Q: What does rVV10 give for the Cu_i^0 defect in Ge3BiGaTe6 (Cm, monoclinic) (33-atom cell, from the pure elements)?
A: The formation energy is 0.46 eV.

Task: estimate the r²SCAN+D3(BJ)-ATM+SOC result for the In_Zn^0 defect in Rh2ZnIn5 (P4_2/m, tetragonal) (32-atom cell).
Answer: density of states within about 0.4 eV of the Fermi level 0.312 states/eV per atom

Task: estimate the PET-OMat-S (machine-learned potential) result for Co6Pd3PtNi6 (Fmm2, orthorhombic).
Answer: bulk modulus 175 GPa

Task: estimate the GGA-PBEsol result for EuMgBi2 (Fmmm, orthorhombic).
Answer: magnetic moment 1.71 μB/atom